{"compound": "technetium(II) bromide", "space_group": "C2/m", "method": "HSE06", "calculated band gap [eV]": 2.08}